| compound | symmetry | case | functional | remark | ∫(ρ↑ − ρ↓) dV over the atom's Voronoi cell [electrons] |
|---|---|---|---|---|---|
| diamond cubic Si | Fd-3m | Fe on Si's site, charge 0, spin 2, about Cs symmetry, nucleus: Si with 4 Si at 2.34 to 2.36 Å, 3.92 Å from the atom with the most spin, mean of 3 alike | PBEsol on HSE06 geometries | not a gapped ground state in this method | 0.032 |